[RPBE//rev-vdW-DF2] the reaction Ni(dmap)2* → Ni(CH3N(CH3)CH2C(CH3)O)(dmap)* + H* on Ni/Si-terminated NiSi(111) precovered with 3.9 I per nm², 1.54 nm² cell, dmap: 1-dimethylamino-2-propoxide (remark: the saddle has no imaginary mode on a rigid slab; any barrier to entering the layer is left out): ETS relative to the gas-phase reactant = 1.25 eV
[r2SCAN ΔSCF on r2SCAN+rVV10 geometries] adsorbate-free W(110), S atom (bonded to 3 O and C) of intact adsorbed MeSO3H, adsorption density 0.88 nm⁻² (remark: its lab check passed, but had no case like this; at best metastable, as a reacted form is lower): EB(S 2p3/2) (EF = 0, calibrated to one experimental line) = 168.85 eV
[r2SCAN+rVV10] (2×2)-O/Ru(0001), 0.25 ML in hcp hollow sites, gain peak (mostly the antisymmetric deformation of CH3 bonded to N; the 2nd highest in wavenumber of 3 such) in the infrared difference spectrum (after less before, reacting groups only, field normal to the surface, 20 cm-1 line width) of the step Hf(NMe2)4 → Hf(NMe2)3* + NMe2*, cell covering 1.0 square nanometres (remark: not checked against measurements; the product may have lower forms): integrated absorption intensity A gained per cell, as for one IR line of equal height = 5.7 km/mol
[HSE06 ΔSCF on r2SCAN+rVV10 geometries] hydroxylated wurtzite ZnO(0001), with 5.6 bridging OH per nm², surface Zn atom (bonded to 4 O, and to O of the adsorbate; 1.1 Å below the adsorbate-free surface's top heavy atom) beside adsorbed atomic O, coverage 0.92 per nm² (remark: the slab has an unscreened polarization field; the slab's own field lowers the top's lines by roughly 0.2 eV against the substrate's; its calibration, in a metal, may not carry over; a bond of the surface opens): Zn 2p3/2 core ionization energy (relative to the vacuum level of the surface with no adsorbate, calibrated using one experimental peak) = 1024.41 eV